Relaxed structures from a DFT study of ZnEt2 adsorbed on bare GaP(110)

They can include metastable forms and reference structures, such as a clean host or a free molecule. Learned potentials proposed many of the starting structures, and made any amorphous part.

A slab (C4Ga30H10P30Zn), relaxed in r2SCAN+rVV10 with the first 24 atoms held:
75
Lattice="11.5331 0 0 0 10.8735 0 0 0 32" pbc="T T F"
P 1.923 1.507 5
P 5.767 1.509 5
P 9.61 1.507 5
P 1.922 6.945 5.001
P 5.767 6.945 5
P 9.611 6.945 5.001
Ga 0 0.376 5.609
Ga 3.845 0.375 5.609
Ga 7.688 0.375 5.609
Ga 0 5.812 5.609
Ga 3.845 5.813 5.609
Ga 7.689 5.813 5.609
Ga 1.923 2.694 7.054
Ga 5.767 2.695 7.055
Ga 9.611 2.694 7.054
P 0 4.058 7.123
P 3.844 4.06 7.124
P 7.689 4.06 7.124
Ga 1.922 8.131 7.055
Ga 5.767 8.131 7.055
Ga 9.611 8.131 7.055
P 0 9.496 7.125
P 3.844 9.496 7.125
P 7.689 9.496 7.125
P 1.921 1.379 9.041
P 5.758 1.368 9.039
P 9.621 1.377 9.043
Ga 0.015 5.438 9.04
Ga 3.843 5.443 9.044
Ga 7.675 5.44 9.035
P 9.611 6.797 9.018
Ga 7.692 0.008 9.054
P 1.925 6.826 9.053
P 5.764 6.828 9.052
Ga 0.007 10.862 9.079
Ga 3.835 10.865 9.058
P 7.694 4.002 10.909
P 3.833 4.05 10.947
Ga 9.65 8.201 10.903
Ga 5.747 2.675 11.024
P 0 4.042 10.951
Ga 1.89 8.168 11.027
Ga 5.766 8.158 11.031
P 3.837 9.511 11.008
P 7.693 9.517 11.004
P 0.006 9.566 11.036
Ga 1.917 2.648 11.057
Ga 9.633 2.632 11.067
Ga 7.564 5.706 12.414
Ga 3.808 0.421 12.527
Ga 7.712 0.424 12.544
Ga 0.15 5.746 12.484
Ga 3.849 5.778 12.473
P 9.593 6.772 12.868
Ga 0.001 0.081 13.006
P 1.896 1.532 13.092
P 5.759 1.529 13.09
P 9.634 1.525 13.104
P 5.764 6.933 13.099
P 1.967 6.96 13.114
Zn 8.922 8.496 14.184
H 11.003 8.983 14.686
H 1.142 9.407 14.658
C 0.145 9.858 14.678
H 6.899 9.756 14.951
C 7.917 9.676 15.347
H 8.351 10.679 15.34
H 0.66 0.659 15.949
C 11.485 10.702 15.933
H 10.485 0.265 15.981
H 7.432 8.12 16.809
C 7.884 9.113 16.774
H 0.107 10.121 16.847
H 8.885 9.038 17.201
H 7.296 9.76 17.432

A slab (C4Ga30H10P30Zn), relaxed in r2SCAN+rVV10 with the first 24 atoms held:
75
Lattice="11.5331 0 0 0 10.8735 0 0 0 32" pbc="T T F"
P 1.923 1.507 5
P 5.767 1.509 5
P 9.61 1.507 5
P 1.922 6.945 5.001
P 5.767 6.945 5
P 9.611 6.945 5.001
Ga 0 0.376 5.609
Ga 3.845 0.375 5.609
Ga 7.688 0.375 5.609
Ga 0 5.812 5.609
Ga 3.845 5.813 5.609
Ga 7.689 5.813 5.609
Ga 1.923 2.694 7.054
Ga 5.767 2.695 7.055
Ga 9.611 2.694 7.054
P 0 4.058 7.123
P 3.844 4.06 7.124
P 7.689 4.06 7.124
Ga 1.922 8.131 7.055
Ga 5.767 8.131 7.055
Ga 9.611 8.131 7.055
P 0 9.496 7.125
P 3.844 9.496 7.125
P 7.689 9.496 7.125
P 1.921 1.378 9.04
P 5.758 1.369 9.04
P 9.618 1.377 9.042
Ga 0.013 5.437 9.041
Ga 3.842 5.441 9.046
Ga 7.675 5.441 9.035
P 9.611 6.8 9.023
Ga 7.691 0.007 9.054
P 1.925 6.825 9.053
P 5.762 6.827 9.052
Ga 0.006 10.864 9.073
Ga 3.835 10.865 9.059
P 3.827 4.045 10.95
P 7.69 4.006 10.912
Ga 9.65 8.207 10.911
Ga 5.746 2.676 11.025
P 11.529 4.037 10.951
Ga 1.889 8.169 11.025
Ga 5.765 8.158 11.03
P 3.837 9.512 11.009
P 7.691 9.518 11.002
P 0.008 9.571 11.025
Ga 1.91 2.641 11.059
Ga 9.624 2.631 11.066
Ga 7.567 5.711 12.418
Ga 3.815 0.418 12.534
Ga 7.716 0.417 12.547
Ga 0.147 5.741 12.483
Ga 3.85 5.777 12.471
P 9.596 6.778 12.877
Ga 0.012 0.079 13.002
P 1.9 1.527 13.099
P 5.764 1.531 13.092
P 9.64 1.518 13.103
P 5.762 6.935 13.098
P 1.966 6.957 13.11
Zn 8.933 8.434 14.29
H 11.456 8.706 14.254
C 11.527 9.743 14.608
H 6.981 9.95 14.736
H 2.129 9.619 14.987
H 10.62 9.991 15.175
C 7.741 9.501 15.391
C 1.21 9.876 15.521
H 8.843 0.468 15.789
H 1.319 0.025 15.888
H 7.189 8.733 15.947
C 8.331 10.544 16.332
H 1.147 9.213 16.389
H 7.546 0.141 16.931
H 9.051 10.104 17.025

A slab (C4Ga30H10P30Zn), relaxed in r2SCAN+rVV10 with the first 24 atoms held:
75
Lattice="11.5331 0 0 0 10.8735 0 0 0 32" pbc="T T F"
P 1.923 1.507 5
P 5.767 1.509 5
P 9.61 1.507 5
P 1.922 6.945 5.001
P 5.767 6.945 5
P 9.611 6.945 5.001
Ga 0 0.376 5.609
Ga 3.845 0.375 5.609
Ga 7.688 0.375 5.609
Ga 0 5.812 5.609
Ga 3.845 5.813 5.609
Ga 7.689 5.813 5.609
Ga 1.923 2.694 7.054
Ga 5.767 2.695 7.055
Ga 9.611 2.694 7.054
P 0 4.058 7.123
P 3.844 4.06 7.124
P 7.689 4.06 7.124
Ga 1.922 8.131 7.055
Ga 5.767 8.131 7.055
Ga 9.611 8.131 7.055
P 0 9.496 7.125
P 3.844 9.496 7.125
P 7.689 9.496 7.125
P 1.918 1.375 9.041
P 5.771 1.375 9.042
P 9.61 1.379 9.045
Ga 3.844 5.438 9.042
Ga 7.689 5.443 9.045
Ga 11.531 5.443 9.043
P 1.922 6.819 9.046
P 5.765 6.819 9.046
Ga 11.532 10.872 9.05
Ga 3.844 0.002 9.053
P 9.61 6.824 9.051
Ga 7.69 10.871 9.051
P 3.844 4.011 10.928
Ga 1.914 2.666 11.04
Ga 5.772 2.662 11.043
Ga 9.609 2.699 11.029
P 0.003 4.056 10.957
P 7.682 4.055 10.959
Ga 9.61 8.143 11.039
Ga 1.94 8.155 11.017
Ga 5.746 8.15 11.02
P 0.003 9.503 10.985
P 3.844 9.532 10.979
P 7.683 9.501 10.986
Ga 0.003 0.397 12.499
Ga 7.679 0.393 12.501
Ga 3.848 5.706 12.471
Ga 7.707 5.79 12.488
Ga 11.512 5.788 12.487
Ga 3.838 0.259 12.703
P 1.941 6.902 13.036
P 5.75 6.905 13.045
P 1.913 1.535 13.101
P 5.768 1.528 13.105
P 9.608 1.523 13.09
P 9.611 6.947 13.105
H 4.718 9.611 14.053
H 2.879 9.659 14.068
H 4.242 4.542 14.433
C 3.802 9.602 14.662
H 2.547 4.619 14.962
Zn 3.775 7.642 15.062
C 3.58 4.675 15.312
H 3.852 0.731 15.591
H 3.765 3.775 15.908
C 3.837 10.543 15.861
C 3.874 5.965 16.067
H 4.882 5.925 16.494
H 2.964 10.389 16.498
H 4.722 10.356 16.471
H 3.185 6.05 16.914

A slab (C4Ga30H10P30Zn), relaxed in r2SCAN+rVV10 with the first 24 atoms held:
75
Lattice="11.5331 0 0 0 10.8735 0 0 0 32" pbc="T T F"
P 1.923 1.507 5
P 5.767 1.509 5
P 9.61 1.507 5
P 1.922 6.945 5.001
P 5.767 6.945 5
P 9.611 6.945 5.001
Ga 0 0.376 5.609
Ga 3.845 0.375 5.609
Ga 7.688 0.375 5.609
Ga 0 5.812 5.609
Ga 3.845 5.813 5.609
Ga 7.689 5.813 5.609
Ga 1.923 2.694 7.054
Ga 5.767 2.695 7.055
Ga 9.611 2.694 7.054
P 0 4.058 7.123
P 3.844 4.06 7.124
P 7.689 4.06 7.124
Ga 1.922 8.131 7.055
Ga 5.767 8.131 7.055
Ga 9.611 8.131 7.055
P 0 9.496 7.125
P 3.844 9.496 7.125
P 7.689 9.496 7.125
Ga 0.002 0.021 9.04
Ga 3.85 0.001 9.046
Ga 7.68 0.008 9.044
P 1.933 1.383 9.042
P 9.603 1.387 9.05
Ga 0.006 5.432 9.039
P 1.925 6.809 9.045
P 5.768 6.812 9.04
P 9.604 6.789 9.014
P 5.763 1.394 9.054
Ga 3.852 5.431 9.057
Ga 7.672 5.415 9.083
P 11.532 4.011 10.937
Ga 9.603 8.147 10.929
Ga 1.948 2.689 11.031
Ga 5.796 2.724 11.042
Ga 9.553 2.705 11.041
P 3.852 4.083 11.003
P 7.684 4.128 11.043
Ga 1.924 8.141 11.016
Ga 5.771 8.085 11.047
P 0 9.497 10.953
P 3.856 9.482 10.955
P 7.675 9.485 10.96
Ga 0.092 5.746 12.428
Ga 0.001 0.363 12.491
Ga 3.847 0.356 12.471
Ga 7.678 0.364 12.476
Ga 3.879 5.85 12.534
P 9.606 6.791 12.867
Ga 7.545 5.44 13.043
P 1.928 1.496 13.084
P 5.76 1.492 13.084
P 9.607 1.485 13.084
P 1.91 6.958 13.093
P 5.767 6.995 13.113
Zn 10.489 8.34 14.244
H 8.526 3.734 14.667
C 7.719 4.465 14.756
H 6.793 3.898 14.887
H 0.298 10.366 15.008
C 11.198 9.622 15.507
H 9.462 0.049 15.762
H 8.897 5.954 15.825
C 7.952 5.411 15.93
H 7.157 6.156 16.015
H 0.357 9.039 16.126
C 10.134 10.309 16.365
H 7.998 4.87 16.879
H 9.521 9.586 16.907
H 10.592 0.097 17.106

A slab (C4Ga30H10P30Zn), relaxed in r2SCAN+rVV10 with the first 24 atoms held:
75
Lattice="11.5331 0 0 0 10.8735 0 0 0 32" pbc="T T F"
P 1.923 1.507 5
P 5.767 1.509 5
P 9.61 1.507 5
P 1.922 6.945 5.001
P 5.767 6.945 5
P 9.611 6.945 5.001
Ga 0 0.376 5.609
Ga 3.845 0.375 5.609
Ga 7.688 0.375 5.609
Ga 0 5.812 5.609
Ga 3.845 5.813 5.609
Ga 7.689 5.813 5.609
Ga 1.923 2.694 7.054
Ga 5.767 2.695 7.055
Ga 9.611 2.694 7.054
P 0 4.058 7.123
P 3.844 4.06 7.124
P 7.689 4.06 7.124
Ga 1.922 8.131 7.055
Ga 5.767 8.131 7.055
Ga 9.611 8.131 7.055
P 0 9.496 7.125
P 3.844 9.496 7.125
P 7.689 9.496 7.125
P 1.926 1.373 9.044
P 5.769 1.376 9.04
P 9.605 1.353 9.014
Ga 3.851 5.438 9.046
Ga 7.681 5.444 9.044
Ga 0.003 5.458 9.039
P 1.934 6.82 9.042
Ga 0.006 10.87 9.04
P 5.765 6.831 9.055
P 9.604 6.824 9.05
Ga 3.853 10.869 9.056
Ga 7.673 10.852 9.084
Ga 9.605 2.711 10.93
P -0.001 9.447 10.936
Ga 5.772 2.649 11.047
Ga 1.925 2.704 11.014
P 3.857 4.045 10.955
P 7.677 4.048 10.96
P 0.002 4.061 10.951
Ga 1.95 8.127 11.03
Ga 9.554 8.14 11.042
Ga 5.798 8.161 11.043
P 3.854 9.52 11.002
P 7.686 9.566 11.045
Ga 0.091 0.308 12.426
Ga 3.881 0.413 12.533
Ga 0.003 5.799 12.493
Ga 3.848 5.793 12.47
Ga 7.679 5.8 12.477
P 9.61 1.361 12.872
Ga 7.547 0.006 13.046
P 1.91 1.52 13.09
P 5.768 1.559 13.114
P 1.93 6.935 13.082
P 5.762 6.929 13.084
P 9.609 6.92 13.086
Zn 10.541 2.906 14.225
H 8.562 9.2 14.673
C 7.73 9.903 14.757
H 0.428 4.892 14.947
H 6.823 9.304 14.876
C 11.315 4.172 15.466
H 8.841 0.56 15.839
H 9.636 5.534 15.776
C 7.919 10.851 15.936
H 7.094 0.69 16.021
H 0.474 3.565 16.062
C 10.307 4.898 16.357
H 9.688 4.198 16.922
H 7.983 10.308 16.883
H 10.814 5.543 17.08

A slab (C4Ga30H10P30Zn), relaxed in r2SCAN+rVV10 with the first 24 atoms held:
75
Lattice="11.5331 0 0 0 10.8735 0 0 0 32" pbc="T T F"
P 1.923 1.507 5
P 5.767 1.509 5
P 9.61 1.507 5
P 1.922 6.945 5.001
P 5.767 6.945 5
P 9.611 6.945 5.001
Ga 0 0.376 5.609
Ga 3.845 0.375 5.609
Ga 7.688 0.375 5.609
Ga 0 5.812 5.609
Ga 3.845 5.813 5.609
Ga 7.689 5.813 5.609
Ga 1.923 2.694 7.054
Ga 5.767 2.695 7.055
Ga 9.611 2.694 7.054
P 0 4.058 7.123
P 3.844 4.06 7.124
P 7.689 4.06 7.124
Ga 1.922 8.131 7.055
Ga 5.767 8.131 7.055
Ga 9.611 8.131 7.055
P 0 9.496 7.125
P 3.844 9.496 7.125
P 7.689 9.496 7.125
Ga 3.844 0.012 9.047
P 1.92 1.388 9.047
P 9.606 1.386 9.047
Ga 11.523 5.425 9.046
P 1.927 6.785 9.012
P 5.775 6.814 9.049
P 9.61 6.813 9.044
Ga 7.685 0.007 9.052
Ga 11.527 0.013 9.053
P 5.761 1.392 9.053
Ga 3.861 5.427 9.051
Ga 7.695 5.425 9.054
Ga 1.904 8.169 10.906
P 0 4.038 10.965
P 7.702 4.031 10.97
P 3.825 4.071 10.992
Ga 9.622 8.147 11.013
Ga 5.764 8.152 11.018
P -0.001 9.521 10.958
P 3.844 9.513 10.966
P 7.693 9.505 10.981
Ga 9.63 2.638 11.078
Ga 1.917 2.656 11.067
Ga 5.761 2.696 11.058
Ga 7.731 0.382 12.52
Ga 3.869 5.841 12.489
Ga 7.655 5.786 12.464
Ga 11.436 5.79 12.454
Ga 3.86 0.339 12.581
Ga 0.079 0.084 12.832
P 1.857 6.946 12.974
P 9.683 1.445 13.107
P 1.941 1.503 13.096
P 5.797 1.506 13.099
P 9.559 6.942 13.081
P 5.771 6.973 13.098
Zn 1.739 9.14 14.115
H 4.292 9.662 14.215
H 10.346 9.477 14.279
C 11.307 9.73 14.734
C 3.467 9.633 14.951
H 11.207 10.695 15.238
H 0.029 7.647 15.438
H 3.412 10.63 15.398
H 3.901 7.585 15.592
C 0.012 8.663 15.838
C 3.881 8.597 16.005
H 0.93 8.827 16.411
H 4.879 8.8 16.403
H 10.719 8.709 16.552
H 3.187 8.593 16.849

A slab (C4Ga30H10P30Zn), relaxed in r2SCAN+rVV10 with the first 24 atoms held:
75
Lattice="11.5331 0 0 0 10.8735 0 0 0 32" pbc="T T F"
P 1.923 1.507 5
P 5.767 1.509 5
P 9.61 1.507 5
P 1.922 6.945 5.001
P 5.767 6.945 5
P 9.611 6.945 5.001
Ga 0 0.376 5.609
Ga 3.845 0.375 5.609
Ga 7.688 0.375 5.609
Ga 0 5.812 5.609
Ga 3.845 5.813 5.609
Ga 7.689 5.813 5.609
Ga 1.923 2.694 7.054
Ga 5.767 2.695 7.055
Ga 9.611 2.694 7.054
P 0 4.058 7.123
P 3.844 4.06 7.124
P 7.689 4.06 7.124
Ga 1.922 8.131 7.055
Ga 5.767 8.131 7.055
Ga 9.611 8.131 7.055
P 0 9.496 7.125
P 3.844 9.496 7.125
P 7.689 9.496 7.125
Ga 3.856 0.008 9.043
Ga 7.678 0 9.049
Ga 11.529 0.025 9.038
P 1.933 1.385 9.048
P 9.595 1.383 9.041
Ga 11.53 5.431 9.037
P 1.93 6.79 9.013
P 5.767 6.811 9.042
P 9.61 6.807 9.043
P 5.767 1.399 9.058
Ga 3.861 5.415 9.085
Ga 7.682 5.431 9.057
P 0.007 3.996 10.924
Ga 1.928 8.152 10.927
P 11.531 9.501 10.949
Ga 1.991 2.702 11.037
Ga 5.731 2.734 11.049
Ga 9.585 2.685 11.032
P 7.682 4.082 11.004
Ga 9.611 8.138 11.011
P 3.861 9.482 10.955
P 7.677 9.477 10.96
P 3.842 4.146 11.055
Ga 5.76 8.079 11.052
Ga 11.451 5.728 12.408
Ga 0.006 0.364 12.493
Ga 3.863 0.358 12.471
Ga 7.694 0.356 12.471
Ga 7.641 5.844 12.539
P 1.889 6.837 12.882
P 1.939 1.484 13.079
P 5.779 1.489 13.082
P 9.612 1.496 13.086
Ga 3.943 5.462 13.074
P 9.632 6.935 13.076
P 5.753 6.987 13.122
Zn 0.78 8.34 14.177
H 3.966 3.377 14.513
H 1.568 4.151 14.757
C 3.728 4.416 14.751
H 9.459 9.606 14.897
H 0.25 10.666 15.09
C 2.362 4.515 15.416
H 4.514 4.774 15.424
C 0.043 9.642 15.421
H 2.119 5.544 15.694
C 10.1 9.475 15.772
H 9.884 8.482 16.168
H 2.317 3.91 16.327
H 0.67 9.513 16.312
H 9.791 10.21 16.52

A slab (C4Ga30H10P30Zn), relaxed in r2SCAN+rVV10 with the first 24 atoms held:
75
Lattice="11.5331 0 0 0 10.8735 0 0 0 32" pbc="T T F"
P 1.923 1.507 5
P 5.767 1.509 5
P 9.61 1.507 5
P 1.922 6.945 5.001
P 5.767 6.945 5
P 9.611 6.945 5.001
Ga 0 0.376 5.609
Ga 3.845 0.375 5.609
Ga 7.688 0.375 5.609
Ga 0 5.812 5.609
Ga 3.845 5.813 5.609
Ga 7.689 5.813 5.609
Ga 1.923 2.694 7.054
Ga 5.767 2.695 7.055
Ga 9.611 2.694 7.054
P 0 4.058 7.123
P 3.844 4.06 7.124
P 7.689 4.06 7.124
Ga 1.922 8.131 7.055
Ga 5.767 8.131 7.055
Ga 9.611 8.131 7.055
P 0 9.496 7.125
P 3.844 9.496 7.125
P 7.689 9.496 7.125
P 1.924 1.372 9.045
P 5.767 1.374 9.041
P 9.604 1.351 9.009
Ga 3.853 5.437 9.048
Ga 7.678 5.447 9.041
Ga 0.004 5.459 9.037
P 1.936 6.82 9.043
Ga 0.005 10.868 9.041
P 5.764 6.834 9.056
P 9.604 6.823 9.05
Ga 3.851 10.868 9.057
Ga 7.672 10.85 9.086
Ga 9.601 2.717 10.917
P 0 4.062 10.949
P 11.531 9.448 10.941
Ga 1.923 2.703 11.015
P 3.857 4.04 10.958
P 7.67 4.045 10.951
Ga 1.948 8.128 11.031
Ga 9.551 8.141 11.041
Ga 5.8 8.166 11.047
P 3.853 9.52 11.004
Ga 5.772 2.64 11.052
P 7.689 9.572 11.051
Ga 0.093 0.312 12.43
Ga 3.885 0.409 12.539
Ga 3.839 5.79 12.469
Ga 7.67 5.793 12.469
Ga 11.529 5.8 12.491
P 9.617 1.379 12.857
Ga 7.577 0.008 13.066
P 1.914 1.521 13.094
P 5.779 1.543 13.119
P 1.923 6.935 13.082
P 5.754 6.923 13.082
P 9.596 6.914 13.082
Zn 10.552 2.919 14.214
H 7.554 8.805 14.517
H 9.96 9.568 14.733
C 7.801 9.845 14.747
H 0.4 4.926 14.968
C 9.174 9.937 15.4
H 7.024 10.21 15.427
C 11.292 4.191 15.47
H 9.426 0.091 15.677
H 9.579 5.515 15.754
H 0.45 3.59 16.073
C 10.253 4.891 16.345
H 9.226 9.331 16.31
H 9.639 4.176 16.897
H 10.732 5.544 17.08

The free adsorbate (C4H10Zn), relaxed in r2SCAN+rVV10:
15
C4H10Zn
Zn -0.017 0.544 -0.509
C 2.585 -0.423 0.42
C 1.913 0.58 -0.526
H 3.676 -0.362 0.371
H 2.302 -0.252 1.461
H 2.312 -1.453 0.181
H 2.249 0.405 -1.554
H 2.238 1.597 -0.282
C -2.555 -0.532 0.474
C -1.946 0.499 -0.485
H -2.257 -0.351 1.509
H -3.649 -0.515 0.449
H -2.246 -1.549 0.227
H -2.297 0.312 -1.506
H -2.308 1.502 -0.232
